Formula & Space group & Case & Method & Remark & Result & measured \\
\hline
double perovskite CoSr2TeO6 & - & Fe at the Co position, substituted fraction x = 1/4 & HSE & doubtful & calculated widest gap near the Fermi level 1.569 eV & - \\
Hf2Zr2GaSi & C2 & - & OFR2 & - & energy of formation -0.62 eV per atom & - \\
tetragonal Au2Pd2V & I4/mmm & - & HSE & doubtful: it includes the strain energy of another functional's geometry & energy of formation -0.18 eV per atom & - \\
orthorhombic ordered Al0.8In0.2P0.4Sb0.6 & Imm2 & - & SCAN+rVV10 & doubtful: it includes the strain energy of another functional's geometry & energy of mixing from In5P2Sb3 and Al5P2Sb3 in the Imm2 structure 13.38 meV/atom & - \\
orthorhombic Ta2PbBaO6 & Cmmm & N at the O position (6-fold site), substituted fraction x = 1/18 & vdW-DF2 & - & substitution energy 2.41 eV & - \\
orthorhombic Pd3PtSr2Si4 & C222 & neutral Pd vacancy (4-fold site), pure-element reservoirs, 30-atom supercell & HSE & doubtful: it includes the strain energy of another functional's geometry & defect formation energy 2.10 eV & - \\
orthorhombic ordered GaP0.75As0.125Sb0.125 & Amm2 & - & HSE & - & calculated widest gap near the Fermi level 1.533 eV; calculated gap between filled and empty levels 1.533 eV & - \\
tetragonal Ni9Hf2As & P4/mmm & P at the As position, substituted fraction x = 1/4 & GGA-PBEsol & - & density of states within about 0.4 eV of the Fermi level 0.438 states/eV per atom & - \\
trigonal CoNbTe2 & P3m1 & neutral Nb vacancy, 36-atom host supercell & rVV10 & doubtful: the moment doesn't fit the electron count, so bands are partly filled on this k-mesh & net spin moment of the cell 2.245 μB; largest spin moment on one atom 0.822 μB & - \\
hexagonal Ni3HfGe2 & P63/mmc & (10-10) surface, slab thickness = 3.5 Å & r²SCAN & - & work function 4.55 eV & - \\
Rb2Sb2SSe3 & P1 & I substituting for Se (site 1 of 3), 1 in 12 & GGA-PBEsol & - & substitution energy 0.06 eV & - \\
trigonal GaAg7Au3 & P3 & Ni at the Ag position (next to 7 Ag, 2 Au and 2 Ga), substituted fraction x = 1/21 & HSE & - & substitution energy 0.51 eV & - \\
Ca2IrInN & P4/mmm & Al substituting for In, 1 in 6 & GGA-PBEsol & - & density of states within about 0.4 eV of the Fermi level 0.441 states/eV per atom & - \\
RbLiRhF6 & P312 & - & r²SCAN & - & net moment 0.11 μB per atom & - \\
hexagonal Zn2RuSi & P63/mmc & (10-10) surface, slab thickness = 6.9 Å & GGA-PBEsol & - & work function 4.29 eV & - \\
tetragonal Ni3W & I4/mmm & neutral W vacancy, 36-atom host supercell & r²SCAN & - & density of states within about 0.4 eV of the Fermi level 0.604 states/eV per atom & - \\
Ta2WS5Se & Cm & sheet, 2 layers & LDA & doubtful & work function 6.15 eV & - \\
hexagonal Cu3Ge & P63/mmc & (10-11) surface, slab thickness = 12.2 Å & vdW-DF2 & - & work function 4.85 eV & Cu3Ge (ε1 (orthorhombic), Pmmn): work function = 4.47 eV (film, epitaxial on c-plane sapphire, twinned, average over surface, KPFM) \\
rhombohedral BiSn3Te4 & R-3m & (10-10) surface, slab thickness = 6.6 Å & r²SCAN & - & mean distance to the nearest neighbour 2.970 Å; distance between the film's outermost nuclei 7.592 Å; shortest distance between two atoms 2.792 Å & - \\
tetragonal Au4Pt5 & I4/mmm & (110) surface, slab thickness = 12.0 Å & r2SCAN+SOC & - & density of states within about 0.2 eV of the Fermi level 0.844 states/eV per atom & - \\
orthorhombic Ag5PtNi3 & Imm2 & - & r²SCAN & - & density of states within about 0.4 eV of the Fermi level 0.593 states/eV per atom; spin polarisation near the Fermi level -48.45 %; largest spin moment on one atom 0.726 μB; energy of mixing from Ni4Ag5 and Pt4Ag5 in the I4/mmm structure -29.89 meV/atom & - \\
TiAgAl2 & I-4m2 & (100) surface, 5.8 Å film & WC & - & work function 4.09 eV & - \\
Ni3AgCu2Al8 & Pm & - & mBEEF & doubtful: it includes the strain energy of another functional's geometry & energy of mixing from Ag2CuAl4 and Ni2CuAl4 in the R3m structure 17.98 meV/atom & - \\
orthorhombic AlMg2NaSe2S2 & Fmm2 & - & vdW-DF2 & doubtful: it relaxed to a cell whose proportions differ from the given one's by over 8% & hole mass (harmonic mean over directions) 1.828 m_e; shear modulus (Hill average) 16.90 GPa; Young's modulus (Hill average) 44.81 GPa; highest zone-centre vibration of the computed cell 390.3 cm⁻¹; energy of mixing from NaMg2AlS4 and NaMg2AlSe4 in the I-42m structure 7.493 meV/atom; Poisson's ratio (Hill average) 0.326 & - \\
monoclinic ordered Mg0.4Zn0.6S0.2Se0.8 & Cm & (010) surface, slab thickness = 6.0 Å & HSEsol & doubtful: it includes the strain energy of another functional's geometry & surface energy 0.52 J/m² & - \\
hexagonal In2PdIrMg4 & P-6m2 & (11-20) surface, slab thickness = 6.9 Å & HSE & - & work function 4.10 eV & - \\
monoclinic LaBa5O6 & C2/m & neutral Ba vacancy (site 3 of 3), 36-atom host supercell & vdW-DF-cx & - & density of states within about 0.4 eV of the Fermi level 0.111 states/eV per atom & - \\
wurtzite BeO & P63mc & Ge substituting for O, 1 in 24 & GGA-PBEsol & - & net spin moment of the cell 1.998 μB & - \\
monoclinic Pb7SSe4Te2 & C2/m & neutral Se vacancy (site 1 of 2), 42-atom host supercell & HSE & - & calculated widest gap near the Fermi level 0.860 eV; calculated gap between filled and empty levels 0.860 eV & - \\
monoclinic NiMn2Pt6Fe3 & C2/m & - & GGA-PBEsol & not the ground state & net moment 1.50 μB per atom & - \\
monoclinic SnCaBa2Se4 & P2/m & - & r²SCAN & - & calculated widest gap near the Fermi level 1.837 eV; calculated gap between filled and empty levels 1.837 eV & - \\
tetragonal W2VSi6 & I4/mmm & (110) surface, slab thickness = 4.5 Å & r²SCAN & - & calculated band gap 0.00 eV & - \\